Computed values

r²SCAN run on Co4Pd4PtNi4 (I4/m, tetragonal) (remark: doubtful: it includes the strain energy of another functional's geometry) finished: Co4Pt5Ni4–Co4Pd5Ni4 mixing energy (I4/m endmembers as reference) = 10.58 meV per atom
r²SCAN run on LaRh6Ge3As (P-6m2) finished: density of electronic states g(E) within roughly 0.4 eV on either side of the Fermi level = 0.380 states/eV per atom
GGA-PBEsol run on chalcopyrite AgAlS2, molybdenum incorporated on the silver sublattice, 1 in 8 (remark: doubtful) finished: calculated maximum gap around the Fermi energy = 0.508 eV; vs lab value: undoped AgAlS2 (chalcopyrite, I-42d): band gap = 3.13 eV
LDA run on MgHg2S3 (Cm) finished: ΔH_f = -0.8 eV/atom
BEEF-vdW run on Nb2GaB (P6_3/mmc, hexagonal) finished: density of electronic states g(E) within roughly 0.4 eV on either side of the Fermi level = 0.321 states/eV per atom
GGA-PBEsol run on Sc2CrC2 (C2/m, monoclinic), (001) surface, 22.0 Å film finished: density of electronic states g(E) within roughly 0.2 eV on either side of the Fermi level = 0.624 states/eV per atom
HSEsol run on SiSbS3 (R-3) finished: median of the energy distribution of optical transitions = 4.221 eV
BEEF-vdW run on Ta3Nb4 (I4/mmm), Zr substituting for Ta (site 1 of 2), 1 in 15 finished: energy of substitution = 0.4 eV